DFT results

Compound & Case & Theory & Remark & Lowest Wiberg bond order from Pt to the ligand's carbonyl O & Highest Wiberg bond order from Pt to the ligand's carbonyl O & Wiberg bond index (WBI) between Pt and the hydroxo ligand & Wiberg bond index for Pt–O(aqua) \\
\hline
aqueous [Pt(C5H7O2)(OH)(H2O)] & square planar, singlet, ligand bound by 2 carbonyl O; ligand, in any protonation state: acetylacetonate & ωB97M-V/SMD//B3LYP-D4 with no outer waters & a structure keeps a stray imaginary mode & 0.36 & 0.45 & 0.49 & 0.30 \\